We ran a learned potential on Co₈P (I4/mmm, tetragonal) and found that its energy above this phase of the lowest-lying other polymorph found by crystal structure prediction (both optimised with a machine-learned force field) is -43 meV/atom.

When ordered PtSn₀.₅Si₀.₅ (Pmn2₁, orthorhombic) is calculated with a learned potential, the energy above this phase of the lowest-lying other polymorph found by crystal structure prediction (both optimised with a machine-learned force field) is -4 meV/atom.